Calculated properties

1. Sn3Se2Te (No. 71): WC (remark: without LO-TO splitting) highest phonon wavenumber at q = 0 (without LO–TO splitting) 129 cm^-1
2. ZnCu2 (I4/mmm), -1% biaxial strain in the (001) plane: DFT-PBE (remark: without LO-TO splitting) highest phonon wavenumber at q = 0 (without LO–TO splitting) 188 cm^-1
3. NaAsTe2 (No. 127): PET-MAD-S 1.6 (machine-learned potential) (remark: without LO-TO splitting) highest phonon wavenumber at q = 0 (without LO–TO splitting) 162 cm^-1
4. MgZnGe2O6 (R3): MACE-MPA-0 (machine-learned potential) (remark: without LO-TO splitting) highest phonon wavenumber at q = 0 (without LO–TO splitting) 651 cm^-1
5. Hf3Ge3N8 (No. 166): DFT-PBE (remark: without LO-TO splitting) highest phonon wavenumber at q = 0 (without LO–TO splitting) 757 cm^-1
6. zinc-blende beryllium sulfide (No. 216): DFT-PBE (remark: without LO-TO splitting) highest phonon wavenumber at q = 0 (without LO–TO splitting) 561 cm^-1
7. GeSi5N8 (I-4), +1.5% biaxial strain in the (100) plane: DFT-r2SCAN (remark: without LO-TO splitting) highest phonon wavenumber at q = 0 (without LO–TO splitting) 939 cm^-1
8. CsCl-type ZrRu: DFT-PBE (remark: without LO-TO splitting) highest phonon wavenumber at q = 0 (without LO–TO splitting) 181 cm^-1
9. Li3Sb (Fm-3m): DFT-PBEsol (remark: without LO-TO splitting) highest phonon wavenumber at q = 0 (without LO–TO splitting) 344 cm^-1
10. CrBr3 (chromium tribromide), two-dimensional crystal: MACE-MPA-0 (machine-learned potential) (remark: without LO-TO splitting) highest phonon wavenumber at q = 0 (without LO–TO splitting) 288 cm^-1
11. Ti2Ag (No. 139), uniaxial ε_[110] = +3%, ε⊥ = 0: PET-OMat-S (machine-learned potential) (remark: without LO-TO splitting) highest phonon wavenumber at q = 0 (without LO–TO splitting) 273 cm^-1
12. Hf2ZrMoN4 (No. 156): PET-OMat-S (machine-learned potential) (remark: without LO-TO splitting) highest phonon wavenumber at q = 0 (without LO–TO splitting) 468 cm^-1
13. SnGe3O8 (No. 3), uniaxial ε_[001] = +2%, ε⊥ = 0: DFT-PBEsol (remark: without LO-TO splitting) highest phonon wavenumber at q = 0 (without LO–TO splitting) 747 cm^-1
14. B2 ScAl (No. 221): PET-OMAD-S (machine-learned potential) (remark: without LO-TO splitting) highest phonon wavenumber at q = 0 (without LO–TO splitting) 293 cm^-1
15. BaCu2S2 (I4/mmm), +2% uniaxial strain along [100], other dimensions held: PBE+D3 (remark: without LO-TO splitting) highest phonon wavenumber at q = 0 (without LO–TO splitting) 283 cm^-1
16. WO3 (P4/nmm): PET-MAD-S 1.6 (machine-learned potential) (remark: without LO-TO splitting) highest phonon wavenumber at q = 0 (without LO–TO splitting) 1025 cm^-1